* 1T-PtSe2 (P-3m1), sheet, 1 layer: rev-vdW-DF2 VBM depth below vacuum 5.82 eV
* 4H-silicon carbide(10$\bar{1}$0) surface, 8.0 Å film, hydrogen-capped: PBEsol VBM depth below vacuum 5.01 eV